{"formula": "Zn3Cd2Mg2O7", "sg": "R3m, #160", "case": "ε_biax = +2.4% in the (0001) plane", "xc": "GGA-PBE", "remark": "doubtful: the gap is so narrow that the bands may be inverted", "me* [m0]": 0.13}